compound & symmetry & system & theory & remark & result \\
\hline
BaAu₂Ga₅ & C2/m, #12 & 197Au Mössbauer spectrum & r²SCAN & - & Au Mössbauer ΔE_Q 0.86 mm/s; electric field gradient (EFG) V_zz at gold nuclei 8.07 ×10²¹ V/m²; Au-site field-gradient asymmetry parameter 0.06 \\
scheelite lanthanum orthoniobate & - & niobium self-interstitial (Nbᵢ) & r²SCAN with HSE06 band edges & further charges may be stable & ZPL (e⁻ capture at q = +5) 3.12 eV; relaxation energy for electron capture in charge state +5 0.81 eV; mean phonon energy of the q → q − 1 electron-capture transition with q = +5 64 meV; Huang–Rhys factor S (lower bound, electron capture, q = +5) 12.7; classical ΔE_b for nonradiative electron capture at charge +5 1.64 eV; vertical emission energy for radiative electron capture by the +5 state 2.31 eV \\
Ti₃RhPd₂ & Pmmm, #47 & - & r²SCAN & - & local magnetic moment on Rh -0.05 μB \\
BaYCr2O8 & C2 & - & r²SCAN+U & - & E above hull 86 meV per atom; density 3.69 g/cc \\
Zr₂MnAl & P4/mmm, #123 & - & r²SCAN & - & Néel temperature T_N 852 K; T_MF 1040 K; paramagnetic Curie–Weiss temperature 793 K; bandwidth of spin-wave excitations 235 meV; max. magnon speed 32 km s⁻¹ \\
BaSrInGa & F4̄3m, #216 & - & r²SCAN & - & distance between the nearest barium and indium atoms 3.56 Å; distance between the nearest strontium and gallium atoms 3.56 Å; distance between the nearest strontium and indium atoms 3.56 Å \\
Ta₂WAu & Cmmm, #65 & - & r²SCAN & - & Ta-site field-gradient asymmetry parameter 0.24; W-site field-gradient asymmetry parameter 0.52 \\
AuIr₅S₈ & F4̄3m, #216 & - & r²SCAN & - & electric field gradient (EFG) V_zz at gold nuclei 0.00 ×10²¹ V/m² \\